Simulation summary

Crystal, Space group, Case, Functional, Remark, Surface formation energy [J/m2]
NiCuSb2, P-3m1, "(10-10) surface, 14.0 Å film", LDA, -, 0.91
TaNbW2, P4/mmm, "(110) surface, 9.1 Å film", PBEsol, -, 3.04
CaRhGa3, I4mm, "(100) surface, 12.6 Å film", optB88-vdW, doubtful: it includes the strain energy of another functional's geometry, 1.03
Sr2MgSn, "Fm-3m, No. 225", "(110) face, 14.2 Å thin film", PET-MAD-S 1.6 (machine-learned potential), -, 0.55
Rb2P2MnS6, "P21/c, No. 14", "(010) face, 18.3 Å thin film", r²SCAN, -, 0.14
LaCrAs2, "R-3m, No. 166", "(11-20) face, 6.0 Å thin film", WC, doubtful: it includes the strain energy of another functional's geometry, 1.25
Zr2In, C2/m, "(001) surface, 13.8 Å film", r²SCAN, -, 1.52
TaIrRh, "P63/mmc, No. 194", "(10-10) face, 15.2 Å thin film", vdW-DF2, doubtful: it includes the strain energy of another functional's geometry, 1.87
NbNi4, Imma, "(100) surface, 7.6 Å film", PBEsol, -, 2.59
HfSnS2, "R-3m, No. 166", "(11-20) face, 13.9 Å thin film", TM, doubtful: it includes the strain energy of another functional's geometry, 0.79
AgInSn3, "C2/m, No. 12", "(001) face, 5.8 Å thin film", HSE06, doubtful: it includes the strain energy of another functional's geometry, 0.37
MoSi2, "Pnma, No. 62", "(001) face, 16.7 Å thin film", LDA, doubtful: it includes the strain energy of another functional's geometry, 3.02
Ba4Bi2S, "C2/m, No. 12", "(001) face, 8.4 Å thin film", r²SCAN+SOC, doubtful: it includes the strain energy of another functional's geometry, 0.40
Ca4S3, "R-3m, No. 166", "(10-11) face, 6.8 Å thin film", HSE06, doubtful: it includes the strain energy of another functional's geometry, 1.00
PbSe2, "I4/mcm, No. 140", "(100) face, 6.4 Å thin film", PBEsol, -, 0.38
SrPd5Bi2, "Immm, No. 71", "(001) face, 5.7 Å thin film", HSE06, doubtful: it includes the strain energy of another functional's geometry, 0.98
CsCl-type ScPt, -, "(110) face, 13.8 Å thin film", PET-OMAD-S (machine-learned potential), -, 1.22
Sc3CoIn2, "P4/mmm, No. 123", "(110) face, 9.0 Å thin film", r²SCAN, -, 1.32
Ti3AsSe3, "P63/m, No. 176", "(0001) face, 7.0 Å thin film", r²SCAN, -, 0.93
CaLa4Te5, I4/mmm, "(001) surface, 16.0 Å film", HISS, doubtful: it includes the strain energy of another functional's geometry, 0.37
Cs2RbI3, "Immm, No. 71", "(100) face, 8.0 Å thin film", PBEsol, -, 0.17
ZrTi4Ir, "C2/m, No. 12", "(010) face, 9.0 Å thin film", PET-OMat-S (machine-learned potential), -, 1.63
MgZrTiO5, "C2/m, No. 12", "(100) face, 10.0 Å thin film", WC, doubtful: it includes the strain energy of another functional's geometry, 1.31
Pd4Ag3, "I4/mmm, No. 139", "(101) face, 8.3 Å thin film", SG4, doubtful: it includes the strain energy of another functional's geometry, 1.62